When Si_Al at the 180° (10-10) domain wall in wurtzite AlN (zigzag IDB* kept flat while moving past a defect of charge +1, one per 92 Å² of wall, crystal biaxially strained by -2% in the basal plane) is calculated with r²SCAN+rVV10 (remark: not checked against measurements; uncorrected for its images' field, which can attract the wall), the domain-wall step barrier through the defect, easier direction is 4.272 eV, the harder-direction activation barrier for a domain-wall step across the defect is 4.397 eV, the overall energy barrier for the domain wall to pass the defect, easier direction is 4.285 eV and the ΔE_barrier for the DW to pass the defect, overall, harder direction is 4.397 eV.
We ran r²SCAN+rVV10 on magnesium at an interstitial site in tellurantimony (Sb2Te3) and found that its shortest Mg–Te separation, defect charge +2 is 2.90 Å.
We ran r²SCAN+rVV10 on the reaction O-H* + MoCl5 → O-MoCl4* + HCl at a full inhibitor layer of methanesulfonic acid (bound by MeSO3H + OH* → CH3SO3* + H2O; 3.4 per nm²), less one molecule per cell, on non-crystalline SiO2 with 4.1 surface OH groups per square nanometer (1.45 nm² surface unit cell) (remark: an unconfirmed saddle; one patch of a glass that a learned potential made; the slab has a lower form) and found that its H–Cl distance of the forming or breaking bond in the activated complex is 1.39 Å, its Mo–O distance of the forming or breaking bond in the activated complex is 2.09 Å, its O–H distance of the forming or breaking bond in the activated complex is 1.53 Å and its Mo–Cl distance of the forming or breaking bond in the activated complex is 2.59 Å.
We ran r²SCAN+rVV10 on the reaction Hf(NEtMe)4 → C12H31HfN4* + H* (by C-H scission; Hf(NEtMe)4 = tetrakis(ethylmethylamido)hafnium) at a full inhibitor layer of bis(dimethylamino)dimethylsilane (bound by SiMe2(NMe2)2 → SiC4H12N* + C2H6N*; 1.3 per nm²) on W(110) (clean surface) (1.48 nm² surface unit cell) (remark: not checked against measurements; a product has no bond to the surface, and might desorb) and found that its energy change of reaction from isolated reactants to adsorbed products is -0.04 eV.
We ran CCSD(T)//ωB97X-D3(BJ) on the gas-phase DEA channel CF3CH=CHF + e⁻ → CHFCHCF2⁻ + F (parent molecule: (E)-1,3,3,3-tetrafluoropropene) (remark: not checked against measurements) and found that its thermochemical threshold Eth(0 K) is 4.11 eV.
We ran r²SCAN (VASP) on C on As's site at the coherent twin boundary on (111) in GaAs (F-43m) (a rotation twin, charge -1, relative to its site in the bulk on the polar fault's lower-energy side) (remark: not checked against measurements; uncertain by about 0.005 eV from the potential step across the fault) and found that its E_site at d = 1.2 Å from the fault center (cation-face side, hexagonal layer) is 0.047 eV, its relative energy of the site in a cubic-stacked layer 2.1 Å from the fault centre towards the anion-terminated face is 0.017 eV, its site energy at 4.5 Å from the fault center toward the cation face (cubic stacking) is 0.003 eV and its relative energy of the site in a cubic-stacked layer 5.3 Å from the fault centre towards the anion-terminated face is -0.002 eV.
We ran ωB97M-V//ωB97X-D3(BJ) on the gas-phase dissociative electron attachment e⁻ + Cu(acac)(SMe2) → Cu(SMe2) + acac⁻ (acac: acetylacetonato) (remark: not checked against measurements) and found that its thermochemical threshold Eth(0 K) is 1.46 eV.
We ran BEEF-vdW on rev-vdW-DF2 geometries on an ordered monolayer of the carboxylic acid C19H38O2 (R-COOH → RCOO* + ½ H2, R = octadecyl) on adsorbate-free Ag(111) surface (coverage 5.56 molecules nm⁻², 2 per surface cell) (remark: not checked against measurements) and found that its ΔE_rxn per molecule (vs uncoated surface + gas, negative if favourable) is -0.88 eV and its substrate work function before coating is 4.65 eV.
When interstitial O in amorphous Ga-Zn oxide (Ga:Zn = 1:5) (at a site where it rests at charge 0 as a peroxide ion, with O bonded to Zn at 1.93 Å, Zn at 1.95 Å, and O bonded to Zn at 1.95 Å, Ga at 1.98 Å) is calculated with r²SCAN (remark: a learned potential made the glass; not checked against measurements, and a related check on crystals missed; the RPA puts such levels lower in energy; one site in one model), the (2−/0) defect level below the bottom of the conduction band is 0.81 eV.
When a Zn atom (bonded to 4 O at 1.91 to 1.98 Å) in amorphous In-Ga-Zn oxide (In:Ga:Zn = 1:3:6) (defect-free, quenched sample 1) is calculated with HSE06 on r²SCAN geometries (remark: such values missed their lab check; a learned potential made the glass), the ⁶⁷Zn quadrupolar coupling constant C_Q is -15.5 MHz.
When the reaction 2 Ir(acac)3(g) + 9 Al(N(CH3)2)3(g) → Ir2Al9(s) + 15 CH3NCH2(g) + 12 C2H4(g) + 12 HCN(g) + 12 CO(g) + 45/2 H2(g) + 6 CH4(g) (acac: acetylacetonate) is calculated with rev-vdW-DF2 (remark: this method missed its lab check, putting depositions too far uphill), the ΔE_elec of reaction is 61.36 eV, the free energy of reaction, ΔGr, at 200 °C and a partial pressure of 1 bar for each gas is 3.51 eV, the free energy of reaction, ΔGr, at 300 °C and a partial pressure of 1 bar for each gas is -6.68 eV and the free energy of reaction, ΔGr, at 400 °C and a partial pressure of 1 bar for each gas is -16.86 eV.
We ran RPBE//r²SCAN+rVV10 on a full inhibitor layer of trimethylamine (bound by NMe3 → C3H8N* + ½ H2) on bare Cu(111) (1.48 nm² cell, 2.7 molecules per nm²) (remark: r2SCAN+rVV10 missed its lab check on layers' densities and losses; the full layer is unfavourable at 200 °C and 100 Pa; this layer may not form) and found that its mean per-molecule reaction energy (ΔE) is 1.54 eV and its ΔE for re-adding the most weakly bound molecule to the layer is 1.77 eV.
We ran r²SCAN on vacancy-mediated cobalt diffusion in C2SiTi3 (P6_3/mmc, no. 194) (Si-site substitutional–vacancy pair, vacancy also on the Si site) (remark: not checked against measurements; a lower path may be missing; activation energies built on it missed their lab check) and found that its migration energy in the (001) plane is 0.78 eV and its highest saddle-point energy for solute jumps, relative to the most stable solute–vacancy pair is 0.73 eV.
When the ilmenite modification of NdInO3 (stress σ = 0) is calculated with r²SCAN+rVV10 (remark: not checked against measurements; the ilmenite-type cell's phonons weren't tested), the total energy referenced to the perovskite polymorph is 488.5 meV per formula unit.
When an arsenic substitutional neighboring a platinum substitutional in c-Si (charge 0, spin 1/2, about Cs symmetry, nucleus: Si with 4 Si at 2.35 to 2.36 Å, 5.95 Å from the atom with the most spin, mean of 2 alike) is calculated with DD-PBE0 on HSE06 geometries, the Voronoi spin population of the atom is 0.035 electrons.
We ran DD-PBE0 on HSE06 geometries on phosphorus replacing aluminum in wurtzite AlN (charge -3, spin 1/2, about C1 symmetry, nucleus: N with 4 Al at 1.85 to 1.94 Å, 3.07 Å from the atom with the most spin) (remark: this charge is never the stable one) and found that its isotropic hyperfine parameter A_iso of ¹⁴N is 15.8 MHz, its dipolar hyperfine coupling T of ¹⁴N (A∥ = A_iso + 2T) is 1.89 MHz, its ¹⁴N quadrupole coupling constant e²qQ/h is -0.26 MHz and its Voronoi spin population of the atom is 0.043 electrons.
When Y substituting for Al and paired with an Al self-interstitial in Al3Y (P6_3/mmc, no. 194) (energetically most favorable configuration among those sampled) is calculated with r²SCAN, the Ω_rel (supercell size: 96 sites) is 39.4 Å3.
We ran r²SCAN+rVV10 on tetragonal P42/nmc ZrO2 with Bi substituting 6.25% of the cation sites and charge-compensating vacancies on 1.56% of the O sites (no applied stress, one SQS realization with cell contents Zr30Bi2O63) (remark: not checked against measurements) and found that its direction-averaged optical permittivity is 5.20.
We ran r²SCAN+rVV10//rev-vdW-DF2 on the reaction OH* → H* + O* on Sc/Si-terminated ScSi(010) (axes c < a < b) (remark: not checked against measurements; the program warned about an electronic state) and found that its ΔEr (each adsorbed species calculated separately) is -0.09 eV.
When CCCC_ad → 2 C2_ad on Al/Sc-terminated Al3Sc(111) is calculated with harmonic transition-state theory on optB88-vdW//rev-vdW-DF2 (remark: the same calculation in rev-vdW-DF2 missed its lab check on barriers; the surface itself rearranges), the log10 of the backward rate constant in site⁻¹ s⁻¹ at 300 °C and unit coverages is -0.4.
When interstitial Al in α-Si3N4 (P31c) (in the growth that favours it most, with chemical potentials relative to the elements of -1.03 eV for Al) is calculated with r²SCAN with HSE06 band edges (remark: a lower state may be missing; the guest may have taken a host atom's site; not checked against measurements), the formation energy at the VBM for charge state +1 is 1.86 eV, the formation energy at the VBM for charge state 0 is 5.24 eV, the formation energy at the VBM for charge state -1 is 9.35 eV and the E_form (EF at midgap) is 4.92 eV.
We ran r²SCAN+rVV10 on one triplet O2 molecule in Si36N22C28H54 model of a-SiCN:H at 39 at% H (one amorphous cell, at the diffusion path's bottleneck, nearest atom 1.9 Å from its center in the gas-free matrix, minimum penetrant–matrix distance O–H 2.30 Å) (remark: not checked against measurements; the glass is a bond-switching model; the search can miss sites where the gas takes an electron or reacts) and found that its energy barrier for permeation from the gas phase to the highest saddle point on the most favourable path through the glass is 0.02 eV, its migration energy Em (deepest site to the peak of the lowest-barrier path across the glass) is 0.27 eV and its permeation-barrier zero-point correction ΔE_ZPE is 0.03 eV.
When the gas-phase dissociative ionization e⁻ + SnCl(NMe2)2 → Sn(NMe2)2 + Cl⁺ + 2 e⁻ is calculated with r²SCAN-D4//ωB97X-D3(BJ) (remark: not checked against measurements), the thermochemical threshold Eth(0 K) is 15.57 eV.
We ran ωB97M-V//ωB97X-D3(BJ) on SiH2I2 + SiH2Cl2 → SiHClI2 + SiH3Cl (gas-phase ligand exchange) and found that its Eckart tunnelling factor κ at 100 °C for the highest TS is 1, its Eckart tunnelling factor κ at 200 °C for the highest TS is 1, its Eckart tunnelling factor κ at 300 °C for the highest TS is 1 and its Eckart tunnelling factor κ at 400 °C for the highest TS is 1.